## D022 VAl3 in I4/mmm
optB88-vdW results
spin moment of V: 0.00 μB

## delta-VN
HSE06 results
spin moment of V: 1.34 μB

## VOCl in Pmmn, no. 59
PBE0 results
spin moment of V: 1.52 μB
measured: ordered moment = 1.48 μB (orthorhombic, for V, 4 K)

## layered LiVO2 in R-3m
r2SCAN+D4 results
spin moment of V: 1.40 μB

## VLaI<sub>5</sub>O<sub>16</sub> in P2<sub>1</sub>/c, no. 14
B3LYP results
spin moment of V: 0.70 μB

## bcc V
PBEsol results
spin moment of V: 0.00 μB

## Sr2(VO)3(SeO3)5 in Pnma
LAK results
spin moment of V: 0.73 μB

## SnVRh<sub>2</sub> in I4/mmm, no. 139
r2SCANh results
spin moment of V: 1.99 μB